Simulation summary

Calculations on a pair of neutral Ne and Sb atoms in vacuum (lowest electronic state found) with scalar-relativistic r2SCAN yield an E$_{HOMO}$ at R = 0.2 Å of -2.51 eV, an E$_{HOMO}$ at R = 0.25 Å of -2.69 eV, an E$_{HOMO}$ at R = 0.3 Å of -3.46 eV, an E$_{HOMO}$ at R = 0.35 Å of -5.20 eV, an E$_{HOMO}$ at R = 0.4 Å of -5.70 eV and an E$_{HOMO}$ at R = 0.45 Å of -5.19 eV.
With r²SCAN, we obtain for an O atom (bonded to 3 In and 1 Zn; 2.96 Å from the defect) at an O vacancy (charge +2; the missing O was bonded to 2 In and 1 Zn; nearest metals In at 2.6 Å, In at 2.6 Å, Zn at 2.9 Å, Ga at 3.1 Å and In at 3.5 Å) in amorphous In-Ga-Zn-O (In:Ga:Zn = 3:1:1) (remark: not checked against measurements; a learned potential made the glass; includes a lasting rearrangement of the glass; without the cell's charged background, about 0.2 eV higher per unit of positive charge; with the core hole its sign may differ) an O 1s XPS binding energy shift (initial-state approximation) referenced to the mean of all O sites in the defect-free film of -0.02 eV and a defect-induced initial-state shift in the O 1s binding energy of the same atom of 0.18 eV.
With r²SCAN, we obtain for the H$_{\mathrm{i}}$–Mg$_{\mathrm{Si}}$ pair in alpha-quartz SiO$_{2}$ (net spin 0 μB at charge +1 and 1 μB at charge 0, in a metastable form at charge 0) (remark: it has rearranged away from the named sites; one vibration describes it poorly; from an extrapolated curve; such values missed their lab check) a mean number of phonons emitted (Huang–Rhys factor) on relaxing in charge state +1 from the charge 0 geometry of 39.
With r²SCAN, we obtain for an H atom (neighbours Zn at 1.71 Å (which has 3 O), Zn at 1.77 Å (4 O); nearest O at 2.44 and 2.63 Å) with the most spin in its sphere at an O vacancy holding two H (charge +1; as two H on metals; the missing O was bonded to 2 In and 1 Zn; nearest metals Zn at 1.8 Å, In at 2.1 Å, In at 2.2 Å, In at 3.2 Å and In at 3.4 Å) in amorphous In-Zn mixed oxide with a molar In-to-Zn ratio of 1:1 (remark: a learned potential made the glass; the structure isn't a minimum in HSE06; this form is never the stable one in HSE06) an integrated s spin density within the atom's PAW sphere of 0.136 electrons.
With optB88-vdW//r2SCAN+rVV10, we obtain for (cyclopentadienyl)tris(dimethylamido)hafnium adsorbed on bare W(110) (1.13 nm² cell) (remark: not checked against measurements; crowded by its periodic images; the adsorbed molecule has a nearly broken bond) an adsorption energy for molecular (undissociated) adsorption, negative if favorable of -3.18 eV.
Calculations on the gas-phase ion-pair formation e⁻ + SiH2(NCMe) → SiH2⁻ + MeCN⁺ + e⁻ (NCMe: acetonitrile) with r2SCAN-D4//ωB97X-D3(BJ) (remark: not checked against measurements) yield a 0 K thermochemical limit for the reaction of 11.45 eV.
With ωB97M-V//r2SCAN+rVV10, we obtain for the reaction N-H* + Si2Cl6 → N-SiCl3* + SiHCl3 on amorphous Si$_{3}$N$_{4}$ with 4.3×10¹⁴ cm⁻² NH$_{2}$ and 4.3×10¹⁴ cm⁻² NH (1.16 nm² cell) (remark: not checked against measurements; its edge-sharing tetrahedra may be unusually reactive; one patch of a glass that a learned potential made; the slab has a lower form) a final-state energy with products adsorbed, relative to reactants at infinite separation of -1.76 eV, an E(separated products) − E(separated reactants) of -1.25 eV and a desorption energy of the gaseous by-product of 0.50 eV.
With r2SCAN+rVV10 on r2SCAN geometries, we obtain for interstitially incorporated Mo in amorphous Zr$_{2}$Al$_{2}$O$_{7}$ (Fermi level at mid-gap) (remark: not checked against measurements; a learned potential made the glass) a most stable charge state of 3 e.